{"formula": "Mo₃Nb", "sg": "No. 123", "xc": "rSCAN", "N(E) within ~0.2 eV of EF [states/eV per atom]": 0.518}
{"formula": "NiPt₂W", "sg": "No. 139", "case": "fixed TaPt₂Ni cell", "xc": "r²SCAN", "N(E) within ~0.2 eV of EF [states/eV per atom]": 0.657, "mean Fermi velocity ⟨vF⟩ [10⁵ m/s]": 3.562, "largest atomic spin magnetic moment [Bohr magnetons]": 0.000, "direction-averaged Drude plasma frequency [eV]": 4.154, "basal-plane Drude plasma energy ħω_p [eV]": 4.543, "free-carrier plasma energy in the c direction [eV]": 3.240}